{"formula": "ZrTiAu", "sg": "I4mm", "xc": "r2SCAN", "density [g/cm³]": 9.780, "mean distance to the nearest neighbour [Å]": 2.831, "lattice constant a [Å]": 3.169, "lattice constant c [Å]": 11.36, "mean distance from the Au site to its 12 nearest neighbours [Å]": 2.999}
{"formula": "BaCa3Zn2", "sg": "P4mm", "xc": "PBEsol", "bulk modulus [GPa]": 23}
{"formula": "TaNi5", "sg": "P-62m", "case": "-4.5% uniaxial strain along [0001], other dimensions held", "xc": "MACE-MPA-0 (machine-learned potential)", "lowest optical phonon at the zone centre (negative if imaginary) [cm⁻¹]": 144.8}
{"formula": "Mg3HfTi2Ir3Ga3", "sg": "Imm2", "xc": "MACE-MPA-0+D3(BJ) (machine-learned potential)", "bulk modulus [GPa]": 187}
{"formula": "NiCu2Al3", "sg": "Cmmm", "xc": "PBEsol", "volume [Å³ per atom]": 12.4}
{"formula": "Al8P4As3Sb", "sg": "P3m1", "case": "-2.25% uniaxial strain along [11-20], other dimensions held", "xc": "r2SCAN", "remark": "without LO-TO splitting", "top optical phonon [cm⁻¹]": 475}
{"formula": "LaSi2Al2", "sg": "I4/mmm", "xc": "r2SCAN", "energy of formation [eV per atom]": -0.41}
{"formula": "CoNiZnSn", "sg": "I-4m2", "case": "on the lattice of CoNiZnGe", "xc": "MVS", "calculated band gap [eV]": 0.00}